Calculated properties

| compound | symmetry | system | functional | remark | result |
|---|---|---|---|---|---|
| pseudomorphic Ni film on fcc Co(100) | - | - | rev-vdW-DF2 | the same calculation in r2SCAN+rVV10 missed its lab check on wetting; the program warned about an electronic state | E_b(1 ML) = (E_slab + N E_atom − E_ML/slab)/N 5.03 eV |
| N_O in low-density a-InGaZnO4 (5.53 g/cm³) | - | n-type limit (E_F at the CBM), chemical potentials set by ½N2 and ½O2, original first shell of the O site: Ga at 1.88 Å, Zn at 1.96, 2.03 and 2.12 Å | HSE06 (relaxed in HSE06) | a learned potential made the glass; not checked against measurements, and a related check on crystals missed; one site in one model; includes a lasting rearrangement of the glass | E_f (q = +1) 4.94 eV; E_f (q = 0) 4.61 eV |
| NH2 on Cl-precovered Mo(110) (8.9 Cl/nm²) | - | in-plane cell area 1.12 nm² | optB88-vdW//rev-vdW-DF2 | the same calculation in rev-vdW-DF2 missed its lab check on clean surfaces | formation energy w.r.t. NH3(g) + H2(g) -0.18 eV; change in adsorption energy relative to the clean surface (positive = weaker binding) 1.09 eV |
| gaseous GeH2MeCl | - | name: chloro(methyl)germane | ωB97M-V without VV10//ωB97X-D3(BJ) | not checked against measurements | electronic contribution to the mean static polarizability 8.79 Å3 |
| Cu | Fm-3m, No. 225 | substitutional Si-S pair (both on Cu sites), supercell, N_sites = 108 | RPBE on rescaled r²SCAN geometries | the same calculation in r2SCAN missed its lab check on indium's pairs in Cu and Ag | E_bind for the most energetically favourable geometry found (positive if bound) 0.055 eV |
| Si3N4 | - | PKA on the Si sublattice, β-Si3N4 lattice, 182 atoms, T = 0 K, primary knock-on atom with 4 bonds to N, launched along [-0.23 -0.31 0.54 1] at 41° to the vector to a bonded neighbour, aimed to miss the N atom 3.8 Å ahead by 0.8 Å | r²SCAN molecular dynamics | not checked against measurements; from the kinematics of one head-on collision with a free atom | threshold Xe ion energy for any lasting displacement damage 92.7 eV; threshold electron energy for any lasting knock-on damage 471 keV |
| SiO2 on (001) silicon (model 3) | - | Si dangling bond (backed by three Si, a model of the Pb1 centre) near the interface, 1.1 Å from interface 1 on the Si side | TASK | one site in one model; one charge is only metastable; the same calculation in HSE06 failed its lab check | E_t − E_v (+1/0), Si -0.20 eV |
| atomic carbon adsorbate layer on the Sc/Si-terminated ScSi(010) slab (bulk cell with c < a < b) | - | in-plane cell area 1.16 nm² | rev-vdW-DF2 | the surface itself rearranges; may be far too high, as forms that rebuild the surface were set aside | work function for an areal density of 10.3 adsorbates per nm² 3.23 eV; average QTAIM (Bader) charge per adsorbate at 10.3 nm⁻² -2.33 e |
| iPrOH adsorbed on Si(100)-(2×1), with one NH2 and one H on each dimer, and every NH2 on the same side of the row | - | undissociated, 0.85 molecules/nm² | rev-vdW-DF2//r²SCAN+rVV10 | not checked against measurements | adsorption energy, negative when adsorption is favourable -0.65 eV |
| alpha-quartz SiO2 | P3221, No. 154 | C_Si, charge +1, spin 1/2, about C1 symmetry, nucleus: O with 1 Si at 1.66 Å, with the most spin | r²SCAN on HSE06 geometries | - | electric quadrupole interaction constant eQV_zz/h of O-17 -15.5 MHz; Voronoi spin population of the atom 0.905 electrons |
| MoP | P-6m2, No. 187 | freestanding 3.98 nm (0001) film, conduction along [11-20] at 300 K, 25 layers of atoms, each face ending in molybdenum | DFT-r2SCAN | not checked against measurements | ballistic conductance per unit width G/W 28.9 G₀/nm; Sharvin conductance per unit area 0.564 ×10¹⁵ S/m²; area-normalized ballistic conductance relative to bulk 0.941; conductivity relative to bulk at the same constant relaxation time 0.732 |
| F_O defect in a-In-Ga-Zn-O with a cation ratio of In:Ga:Zn = 1:1:4 | - | O site originally coordinated by three Zn at 1.87, 1.92 and 1.93 Å and one In at 2.24 Å | HISS | a learned potential made the glass; not checked against measurements; one site in one model | ΔE_rxn of O vacancy filling (½F2 reference, charge 0 → +1, E_F = E_C, negative when favored) -3.85 eV; ΔE_rxn of O vacancy filling (½F2 reference, charge +2 → +1, E_F = E_C, negative when favored) -5.47 eV |